Calculations on the (10-10) surface of Ti4Al2CN (P-3m1) (7.8 Å film) with PBEsol yield a mean nearest-neighbour (NN) spacing of 2.211 Å, a vertical distance between the film's topmost and bottommost nuclei of 6.896 Å and a minimum distance between any two atoms of 2.012 Å.
With PBE+D3(BJ), we obtain for a nanosheet of InAlS₃ (Cm, no. 8) (2-layer) a mean nearest-neighbour (NN) spacing of 2.398 Å, a z_max − z_min of the atomic positions of 14.86 Å and an average layer spacing d_avg of 8.953 Å.